DFT results

Compound	Space group	Theory	Remark	Highest-frequency Γ mode without LO–TO splitting [1/cm]
AlGaInN3	P21	PET-OMat-S (machine-learned potential)	without LO-TO splitting	678